Computed values

1. Cd2SeTe in No. 115: GGA-PBEsol bulk modulus 46 GPa
2. TiCaSrO4 in No. 63, cell parameters taken from SrCaGeO4: r²SCAN bulk modulus 185 GPa
3. Cd2Pt2Mg3 in No. 166, cell parameters taken from Mg3Pt2In2: r²SCAN bulk modulus 87 GPa
4. Cu5S in No. 12: r²SCAN bulk modulus 113 GPa
5. AlTaCo2 in No. 123: r²SCAN bulk modulus 218 GPa
6. NbIrSi in F-43m: DFT-LDA bulk modulus 227 GPa
7. WCaS4 in No. 13: PET-MAD-S 1.6 (machine-learned potential) bulk modulus 52 GPa
8. TiS2 in P42/nmc: DFT-LDA bulk modulus 28 GPa [measured: TiS2 (P-3m1): bulk modulus 45.9 GPa]